[r²SCAN ΔSCF on r²SCAN+rVV10 geometries] bare RuAl(110), surface Ru atom (bonded to 6 Al and 4 Ru, and to P of the adsorbate; 0.1 Å above the adsorbate-free surface's top heavy atom) beside intact adsorbed PCl3, coverage 1.00 per nm² (remark: its lab check passed, but had no case like this; at best metastable, as a reacted form is lower): core-level Ru 3d5/2 binding-energy shift (relative to the substrate's own line) = 0.45 eV, initial-state part of the Ru 3d5/2 shift (relative to the substrate's own line) = 0.35 eV, final-state (screening) part of the Ru 3d5/2 shift (relative to the substrate's own line) = 0.10 eV